Simulation summary

According to DFT-r2SCAN, the Al_Cu–Si_Cu defect pair in cubic copper (Cu) (Fm$\bar{3}$m) (supercell of 108 sites, pair distance 3.61 Å, ideal sites 3.57 Å apart, 4 shared host neighbours) (remark: this method missed its lab check on indium's pairs in Cu and Ag; may not be converged with the k-mesh) has a binding energy E$_{b}$ (positive values indicate an attractive interaction) of -0.019 eV.